Computed values

r2SCAN meta-GGA gives the W_{i} defect in 4H-SiC (4H polytype, charge +4, atom: Si with 3 C at 1.75 to 1.90 Å, 1 W at 2.26 Å and 1 Si at 2.63 Å, 2.3 Å from the defect) a ground-state Bader charge of Si of 2.52 e.
r2SCAN on r2SCAN+rVV10 geometries gives a surface Si atom (bonded to H and 2 Si, and to O of the adsorbate; 0.3 Å above the adsorbate-free surface's top heavy atom; one of 2 alike) beside reacted RuO4 (split into HO3Ru (with H from the slab, on Si) and O (on Si)) on (110) face of silicon whose topmost atoms each carry a single hydrogen atom (coverage 0.80 per nm²) (remark: other products may be lower) a Bader charge on Si in the ground state of 1.33 e, a Bader charge of Si with the core hole (hole charge included) of 0.49 e and a spread of the Si 2p3/2 initial-state shifts across like atoms (highest minus lowest) of 0.10 eV.